Simulation summary

Calculations on In2NSb (R3m, rhombohedral) with GGA-PBEsol yield a ΔHf of 0.3 eV per atom. Calculations on a nanosheet of CoCrS2Br2 with r²SCAN yield a largest single-site spin moment (m_max) of 2.983 Bohr magnetons.